Calculated properties

| formula | symmetry | system | functional | remark | result |
|---|---|---|---|---|---|
| free-standing wz-GaN(0001) (bulk space group P6_3mc, thickness of 7 cation layers) | - | 2×2 supercell, 3 × (OH⁻ on the +P face, H⁺ on the −P face), 1 In_Ga per 35 Å² cell in the outermost +P cation layer | one-shot HSE06 on r²SCAN+rVV10 orbitals and geometries | the same calculation in r2SCAN+rVV10 missed its lab check | In dopant segregation energy referenced to the mid-film position, negative for favorable segregation -1.329 eV per In |
| extra Sb atom in amorphous sp²-bonded BN | - | EF = (E_VBM + E_CBM)/2 | r²SCAN+rVV10 on r²SCAN geometries | not checked against measurements; the glass is a bond-switching model; the guest binds to a flaw of the glass in some cells | energetically favoured charge state 0.00 e |
| one S atom on free-standing monolayer h-BN with a four-atom hole (one B and its three neighbours) | - | - | r²SCAN+rVV10 | r2SCAN+rVV10 missed the one such barrier measured; bonds of the sheet break open; only between two bound sites, not for getting free; leaving the opening costs more | barrier to cross the sheet from the site where it first adsorbs 0.46 eV |
| the aqueous cleavage of the Ge-O bond of Ge(OH)3-OGe(OH)3 (a cluster model of GeO2) by OH⁻ | - | 1 further explicit water, etchant at 1 mol/L, associative path | ωB97M-V/SMD//B3LYP-D4 | this method missed its lab check; with so few waters the barrier may be far off | ΔG‡ at 25 °C (maximum rise in G from the reactants or any prior minimum) 37.1 kJ mol⁻¹; decadic logarithm of the Eyring–Polanyi rate per bond in s⁻¹ at 25 °C with etchant at 1 mol dm⁻³ 6.3 |
| (112̄0) surface of α-AlF₃ | - | reaction AlI2* + F* + SiI4(g) → AlI3* + SiFI3(g) at a top Al atom (originally bonded to 5 F), surface area of 1.39 nm² per cell | RPBE//r²SCAN+rVV10 | not checked against measurements; a state may be metastable | ΔE_uptake of the ligand 0.91 eV |
| gas-phase oxidative addition RhCp + SiHCl3 → RhH(SiCl3)Cp | - | - | r²SCAN-D4//ωB97X-D3(BJ) | the same calculation in ωB97M-V missed its lab check on transition metals' reaction enthalpies; an atom bridges the metal and another atom in the product | molar reaction enthalpy ΔrH at T = 298 K -252.9 kJ mol⁻¹ |
| short-circuited Ru(0001)/Pca2_1-Hf₀.₅Zr₀.₅O₂(111)/Ru(0001) heterostructure | - | 6 cation planes thick, ordered alloy, hcp Ru strained to fit the film, abrupt single-domain model, polarization counted from cubic fluorite, with Ge in place of all the outermost cations at its top interface, at the top electrode | PBEsol with a finer k-mesh on r²SCAN+rVV10 geometries | the same calculation in r2SCAN+rVV10 missed its lab check; includes any change in the interface's bonding | change in electron Schottky barrier height on polarization reversal (P away from minus toward the electrode) 0.13 eV |
| amorphous HfO₂/amorphous InGaZnO₄ heterostructure | - | O atom (bonded to 3 Hf at 2.03 to 2.24 Å; 2.5 Å from the defect's centre; 3.3 Å into the amorphous HfO2 from the interface) at an O vacancy (charge 0; 1.9 Å into the amorphous HfO2 from the interface) in a stack | HSE06 ΔSCF | atoms' shifts narrowly missed their lab check; one small model of the interface; includes a wider rearrangement of the stack; atoms move off their sites; the carrier is trapped on other atoms nearby | O 1s binding energy shift relative to the average inside the defect-free amorphous HfO₂ -0.27 eV |
| F in fcc Al (at the Σ3 (112)[11̄0] STGB) | - | solute coverage 1.28 atoms/nm² | RPBE | the same calculation in r2SCAN missed its lab check | energy change on moving the solute from its most stable bulk Al site to the most stable segregation site (negative if bound) -0.47 eV |
| α-cristobalite SiO₂(101) with a single-silanol density of 4.9 nm⁻² | - | reaction O-Zr(NEtMe)3* → O-ZrH(NEtMe)2* + MeN=CHMe (β-hydride elimination; following O-H* + Zr(NEtMe)4 → O-Zr(NEtMe)3* + HNEtMe; the grafted Zr is bonded to one O and one OH of the surface), in-plane supercell area of 1.63 nm² | r²SCAN+rVV10 | charges from the smooth valence density | Bader partial charge q of the Zr reaction center in the transition state 2.44 e; Bader partial charge q of the C reaction center in the transition state 0.61 e; Bader partial charge q of the N reaction center in the transition state -1.35 e; Bader partial charge q of the H reaction center in the transition state -0.45 e |
| (0001)-oriented α-Al₂O₃ with its surface hydroxylated to 15.3 bridging OH per nm² | - | O atom (in C4H10AlO4; bonded to 2 O) of the adsorbed product of the step O-AlMe(OiPr)* + O3 → O-AlMe(OCMe2-OOOH)* (earlier: AlMe2(OiPr) monomer binds at O-H and loses Me as CH4), adsorbed at a surface density of 0.73 × 10¹⁴ per cm² | r²SCAN ΔSCF on r²SCAN+rVV10 geometries | not checked against measurements; the product may have lower forms | initial-state part of the O 1s shift (relative to O bonded to 2 O in gaseous O3) -6.17 eV |
| amorphous InGaZnO_x (In/Ga/Zn molar ratio 3/2/1) | - | In atom (with a share of the trapped electrons; neighbours O at 2.15, 2.18 and 2.33 Å; nearest metal In at 3.02 Å; 4.11 Å from the defect) at an O vacancy holding one H (charge -1; as H on metal; the missing O was bonded to 1 In, 1 Ga and 2 Zn; nearest metals Ga at 1.8 Å, Zn at 2.1 Å, In at 2.4 Å, Zn at 2.7 Å and Ga at 3.2 Å) | LAK ΔSCF on r²SCAN geometries | not checked against measurements; a learned potential made the glass; it may ionize in a larger cell; metals trap two of the electrons, and in HSE06 such forms are almost never as stable as charge +1; without the cell's charged background, about 0.2 eV higher per unit of positive charge | XPS chemical shift ΔEb of the In 3d level relative to its mean in the defect-free film -0.74 eV |
| 4H-silicon carbide | No. 186 | complex of a substitutional Al impurity at the Si site and a substitutional Be impurity at the Si site, 4H polytype, charge -1, spin 1, on the hexagonal site of Si and the hexagonal site of Si, about C1 symmetry, nucleus: Be with 3 C at 1.78 to 1.90 Å, part of the defect, 2.19 Å from the atom with the most spin | DD-PBE0 on HSE06 geometries | the ground state is unsure; the sign means little, as η is near 1 | ⁹Be nuclear quadrupolar coupling constant CQ -1.22 MHz |
| gallium(III) phosphide (GaP) | - | complex of a substitutional N impurity at the P site and a Ga vacancy, charge -1, spin 1, about C3v symmetry, nucleus: Ga with 4 P at 2.36 to 2.37 Å, 4.64 Å from the atom with the most spin, mean of 3 alike | DD-PBE0 on HSE06 geometries | the isotropic part lacks core polarization | A_iso(⁶⁹Ga) -4.71 MHz; ⁶⁹Ga anisotropic hyperfine parameter b (A∥ = a + 2b) -0.13 MHz |
| beta-silicon nitride | - | substitutional Cd impurity at the Si site, charge -1, spin 1/2, about Cs symmetry, nucleus: Si with 4 N at 1.64 to 1.77 Å, 3.61 Å from the atom with the most spin, mean of 2 alike | PBEsol on HSE06 geometries | - | site spin magnetisation (Voronoi-cell integration) 0.002 electrons |
| YAl₃N₄ (yttrium aluminum nitride) | No. 8 | substitutional Rh impurity at the Y site, alloy with ordered site occupancies | DD-RSH-CAM | less sure for a partly filled d or f shell; a charge may not be stable | double acceptor level (1-/2-) above Ev 4.00 eV; double acceptor level (1-/2-) below Ec 0.26 eV |
| amorphous InGaZnO_x (In/Ga/Zn molar ratio 1/4/1) | - | O atom (neighbours Ga at 1.84 Å (which has 4 O), Ga at 1.89 Å (4 O), Zn at 1.96 Å (4 O)), pristine, quenched model 7 | r2SCAN | not checked against measurements; a learned potential made the glass | ΔEB(O 1s, initial state) with respect to the pristine-film O average 0.10 eV |
| wurtzite GaN with 4.17% Sr and 4.17% Ge on the cation sublattice | - | unstressed single-domain crystal, disorder represented by a single Ga₄₄Sr₂Ge₂N₄₈ quasirandom cell | LDA | the same calculation in r2SCAN+rVV10 missed its lab check | piezoelectric strain coefficient d33 3.0 pm/V; piezoelectric strain coefficient d31 -1.6 pm/V; piezoelectric strain coefficient d15 -3.9 pm/V; d33,f of a substrate-clamped film along the c axis 2.15 pm/V |
| clean Ir(111) | - | band of the in-plane vibration of H bonded to three Ir (the 3rd highest in wavenumber of 3 such; one mode per cell) at the reacting site after the step SiH3* → SiH2* + H* (earlier: SiH4 dissociates at its bond to H), in-plane cell area of 1.0 nm² | r²SCAN+rVV10 | not checked against measurements; one H had left the Si atom beforehand, which the equation doesn't show; the product may have lower forms | infrared band strength per cell for out-of-plane polarisation 0.0 km/mol |
| reaction Zr(N(CH3)2)(Cp)* → Zr(Cp)* + N(CH3)2* on Al-terminated D023-ZrAl3(110) | - | - | harmonic transition-state theory on rev-vdW-DF2 | this method missed its lab check on barriers; the barrier may be too low, as DFT didn't follow the whole path | log10 kf(200 °C) in s⁻¹ 2.5; log10 kf(300 °C) in s⁻¹ 4.4; log10 kf(400 °C) in s⁻¹ 5.7; log10(k_rev/s⁻¹) at 300 °C, per site at unit coverages 1.1 |
| osmium monosilicide (OsSi) | No. 221 | self-supporting film (orientation (110), thickness 0.62 nm), conduction along [001] at 300 K, 3 atomic planes thick | PBEsol + non-self-consistent spin-orbit coupling on rescaled r²SCAN geometries | not checked against measurements | G_ball/W (ΔEF = -0.2 eV) 6.50 G₀/nm; G_ball/W (ΔEF = -0.1 eV) 7.25 G₀/nm; G_ball/W (ΔEF = +0.1 eV) 7.50 G₀/nm; G_ball/W (ΔEF = +0.2 eV) 7.21 G₀/nm |
| zinc-blende AlAs | F-43m | In on Al's site next to a vacancy of Al, in the lowest form on its migration path | r2SCAN | a rival form or path lies close; not checked against measurements | relaxation volume of the defect with charge -3, electron chemical potential at the VBM 0.6 Å³; relaxation volume ΔV_rel of the -3 charge state, Fermi energy at the conduction band edge 10.1 Å³ |
| Ag-doped Σ7 (321)[1̄11] symmetric tilt grain boundary in fcc Rh | - | A = 0.81 nm² per solute | r2SCAN | not checked against measurements; the host has moments that may be an artifact | free surface segregation energy E_seg (bulk Rh substitutional reference, most stable site on either fracture surface, exothermic negative) -1.65 eV |
| gas-phase silylation Rh(acac)(COD) + SiHCl₃ → Rh(SiCl₃)(COD) + Hacac | - | Hacac: acetylacetone (enol), acac: acetylacetonate, cod: 1,5-cyclooctadiene | ωB97X-D3(BJ) | - | length of the reacting Rh–O bond in the first reactant 2.05 Å; Mayer bond order of the first reactant's reacting rhodium–oxygen bond 0.70; Hirshfeld atomic charge on rhodium in reactant 1 0.34 e; d(H–Si) of the reacting bond in the second reactant 1.47 Å; Mayer bond index for the H-Si bond that reacts in the second reactant 0.94 |
| α-germanium monoselenide | No. 62 | Ag at an interstitial site | HSE06 | - | distance between Ag and its nearest neighbor Ge in the +1 charge state 2.47 Å; distance between Ag and its nearest neighbor Ge in the -1 charge state 2.48 Å |
| aqueous oxidation of the Si-Si bond of SiF3-SiH2PH2 (a cluster model of phosphorus-doped silicon) by HO2⁻ | - | 3 extra explicit H2O, [etchant] = 1 M, multistep oxidation pathway | ωB97M-V/SMD//B3LYP-D4 | this method missed its lab check | electronic energy of the entrance-channel complex relative to the separated-reactant asymptote -32.9 kJ mol⁻¹; electronic energy of the adduct intermediate relative to the separated reactants -124.0 kJ mol⁻¹; electronic energy of the second transition state relative to the separated reactants (2 Si-O bonds form, Si-Si breaks, O-O breaks and H transfer) -79.6 kJ/mol; electronic energy of the product complex relative to the isolated reactants -683.2 kJ mol⁻¹ |
| gas-phase dissociative ionization e⁻ + BBr₃(thf) → BBr₃⁺ + THF + 2 e⁻ | - | thf: tetrahydrofuran | CCSD(T)//ωB97X-D3(BJ) | not checked against measurements | 0 K thermochemical threshold energy 11.35 eV |
| amorphous HfO2 with 6.7 OH per nm² | - | N atom (in C8H24N4Ta; bonded to 2 C and Ta, and to Hf of the surface) of the adsorbed product of the step O-H* + Ta(NMe2)5 → O-Ta(NMe2)4* + HNMe2, coverage 0.84 per nm² | HSE06 ΔSCF on r²SCAN+rVV10 geometries | not checked against measurements; one small patch, and a learned potential made the glass; the product may have lower forms | N 1s core-level shift referenced to N with 2 C neighbours and one Ta neighbour in Ta(NMe2)5 vapour, averaged over 5 such atoms 0.04 eV |
| water-induced Ge–Si bond scission in aqueous Ge(SiH₃)(OH)₂-SiH₃ (a molecular model of SiGe) | - | 1 extra explicit H2O, pure water, direct path, no adduct | PBE0-D3(BJ)/SMD//B3LYP-D4 | this method missed its lab check; ωB97M-V's barriers for Ge and SiGe are far above those from measured etch rates | ΔG‡ at 25 °C (maximum rise in G from the reactants or any prior minimum) 161.5 kJ mol⁻¹; base-10 logarithm of the per-bond Eyring rate (s⁻¹) in neat water at 25 °C -15.5 |
| equiatomic iron-cobalt (CoFe) | No. 221 | shear plane (110), shear direction [11̄1], remaining stresses zero | RPBE | - | shear component of the Cauchy stress at an imposed shear strain of 21% 8.24 GPa |
| C-type yttria | - | substitutional Si impurity at the Y site, Y site surrounded by 6 O atoms averaging 2.28 Å away, m_tot(q = 0) = 1 μB, m_tot(q = -1) = 0 μB, q = -1 not in its ground-state configuration | HISS | one charge is never the lowest (negative U) | mass-weighted lattice relaxation ΔQ between the 0 and -1 charge states 2.48 amu^½ Å; peak atomic displacement for the 0/-1 charge-state pair 0.15 Å |
| bilayer of one GaSe-type InTe layer on one polar α-In₂Se₃-type Ga₂Se₃ layer | - | √3×√3 on 2×2 cells, rotated by 30°, the polar layer strained to fit, the polar layer's dipole towards GaSe-type InTe, which lies on its fourfold side | HSE06 on r²SCAN+rVV10 geometries | not checked against measurements | valence band maximum relative to the vacuum above (at 0.54 of the way from Γ to M in the supercell's folded zone) -5.173 eV; wavefunction weight on layer 1 from the bottom at the valence band edge Ev 100 %; wavefunction weight on layer 2 from the bottom at the valence band edge Ev 0.00 %; energy of the conduction band bottom at the supercell zone center relative to the top-side vacuum -3.644 eV; proportion of the conduction-band-edge state localised in layer 1 from the bottom 17 %; proportion of the conduction-band-edge state localised in layer 2 from the bottom 83 % |